[r2SCAN ΔSCF on r2SCAN+rVV10 geometries] amorphous HfO2 with 6.7 F per nm², F atom (bonded to Cl; F-Cl 1.65 Å) of intact adsorbed ClF3, coverage 0.84 per nm² (remark: not checked against measurements; one small patch, and a learned potential made the glass; the surface is metastable, as it has a lower form; partly dissociated, with a bond stretched by over 18%; at best metastable, as a reacted form is lower): initial-state part of the F 1s shift (relative to F bonded to Cl in gaseous ClF3, 1.71 Å from its heavy neighbour) = 0.97 eV